Computed values

We ran GGA-PBEsol on Ni substituting for Pt in LaPt4Zn (F-43m) (1 in 16) and found that its substitution energy E_sub is 0.43 eV.
We ran GGA-PBEsol on a neutral C interstitial in Zr3Ta4C7 (P1) (42-atom cell) and found that its density of states within about 0.4 eV of the Fermi energy is 0.279 states/eV per atom.
We ran r2SCAN+rVV10 on ordered CdPtSi0.25Ge0.75 (Pm) and found that its theoretical VBM–CBM gap is 0.00 eV.
We ran optPBE-vdW on Ir2Cu2S5O (P1) (remark: doubtful: it includes the strain energy of another functional's geometry) and found that its ΔH_mix relative to IrCuO3 (C2/m) and IrCuS3 (C2/m) is 46.81 meV/atom.